Experimentally, ZrSiO4 (phase not stated) has an electronic permittivity of 3.8 (refractive index squared). Within DFT (r2SCAN), reidite (ZrSiO4) is found to have an electronic contribution to the dielectric constant of 4.22, a lowest Γ-point optical vibrational wavenumber of 200 cm⁻¹, a highest Γ-point phonon frequency including LO–TO splitting of 1023 cm⁻¹ and an average frequency ω_avg of the polar lattice vibrations of 296 cm⁻¹.

Within DFT (r2SCAN), BaZnF4 in Cmc21, No. 36 is found to have an ε_elec from r2SCAN of 2.41.

Within DFT (r2SCAN), ScZr2O5Br in P21/c, No. 14 is found to have an electronic contribution to the dielectric constant of 4.61.

Ni3MnO4 in Pm-3m, No. 221 was studied in r2SCAN+U, where its mass density equals 6.37 g/cm³ and its energy above the convex hull of competing phases equals 41 meV/atom.